Within r2SCAN+SOC, ZnMgPtSb (F-43m) is found to have an average volume per atom of 18.1 A^3/atom.
Ca2DyS3 (P-3m1) was studied in HSE06, where its average volume per atom equals 23.5 A^3/atom.